First-principles data

We ran SevenNet-l3i5 (machine-learned potential) on ordered Ga₀.₇₅In₀.₂₅N in No. 12 and found that its volume per atom is 11.2 Å³/atom. When ordered Rb₀.₅K₀.₅Cl in No. 123 (ε_[001] = -2.4%, uniaxial) is calculated with PET-OMAD-S (machine-learned potential), the volume per atom is 27.3 Å³/atom.